First-principles data

Task: estimate the PBEsol ΔSCF on r2SCAN+rVV10 geometries result for a surface Co atom (bonded to 9 Co, and to C of the adsorbate; level with the adsorbate-free surface's top heavy atom; one of 2 alike) beside reacted EtI (split into C2H5 (on Co) and I (on Co)) on adsorbate-free Co(0001) (adsorbate coverage of 1.19 per nm²) (remark: its lab check passed, but had no case like this; its calibration, in a metal, may not carry over; other products may be lower; about the mean of a spin-split line).
Answer: core-level Co 2p3/2 binding energy (from the Fermi level, calibrated to one measured line) 778.22 eV